First-principles data

fluorinated β-Ga2O3(010), θ(F) = 11.6 nm⁻², ligand transfer F* + Al(CH3)3 → CH3* + AlF(CH3)2, which hands CH3 to a top Ga atom (originally bonded to 3 F and 2 O; already with 1 CH3 in place of as many F), 1.37 nm² surface cell
functional: r2SCAN+rVV10
remark: the surface is metastable, as it has a lower form
product-state length of the new C-Ga bond: 1.93 Å

GaN (10-10) surface, otherwise clean, reaction Ga(CH3)2* → GaCH3* + CH3* (decomposition of an adsorbed fragment; the group's CH3 moves to a surface Ga atom that is three or more bonds from its site, and its Ga atom bonds to a surface N atom that is two bonds from its site) at two bonded surface atoms (Ga-H and N-Ga(CH3)2), 1.32 nm² surface cell
functional: r2SCAN+rVV10
C–Ga distance for the bond formed in the reaction, in the product: 1.97 Å
Ga–N distance for the bond formed in the reaction, in the product: 1.95 Å